Calculations on Na2CaPuCl8 (P2/m, monoclinic) with r2SCAN+U yield an electric field gradient Vzz at Na of 0.74 ×10²¹ V/m², a sodium electric field gradient (EFG) asymmetry parameter of 0.07, a magnitude of the Na quadrupole coupling constant of 1.86 MHz, a highest nuclear quadrupole resonance frequency of sodium of 0.930 MHz, an electric field gradient Vzz at Ca of -4.57 ×10²¹ V/m² and a calcium electric field gradient (EFG) asymmetry parameter of 0.42. With r2SCAN, we obtain for Sr2Ir4ZnSn3 (P-4m2, tetragonal) an optical absorption per unit volume of a small spherical particle in water between 400 and 700 nm of 20 μm²/μm³ and an optical absorption per unit volume of a small spherical particle in water between 700 and 1350 nm of 5.3 μm²/μm³. Calculations on GaSn2Sb (I-42d, tetragonal) with r2SCAN+rVV10 yield a 4s-projected electron count per Ga site in the occupied bands of 1.1, a band center ε_4s − EF of occupied Ga states of -7.05 eV, a 4p-projected electron count per Ga site in the occupied bands of 2.2, a band center ε_4p − EF of occupied Ga states of -3.31 eV, a 5s-projected electron count per Sn site in the occupied bands of 1.3 and a band center ε_5s − EF of occupied Sn states of -7.83 eV. Calculations on ScPdPtAu (I-4m2, tetragonal) with r2SCAN yield an interband contribution to ε2 at 3 eV of 20 and an interband contribution to ε2 at 5 eV of 8.5.